First-principles data

## interstitial F solute at the (101) twin grain boundary in C54-type TiSi2, solute coverage 1.24 nm⁻², axes a < b < c
DFT-r2SCAN results
remark: not checked against measurements
segregation energy from the same sort of site in bulk TiSi2 (negative if bound) (most stable site): -0.33 eV